## ordered ZnTe0.5Se0.5 (R3m)
r²SCAN+rVV10 results
net moment: 0.0 μB per atom

## Pd6NbCa (Fm-3m)
PBEsol results
net moment: 0.0 μB per atom

## beryllium aluminum silicate (P6/mcc)
r2SCAN results
energy of formation: -3.1 eV per atom
observed: formation enthalpy = -9007 kJ/mol (beryl, 298 K)

## WMoO4 (Cmmm)
r²SCAN+U results
net moment: 0.0 μB per atom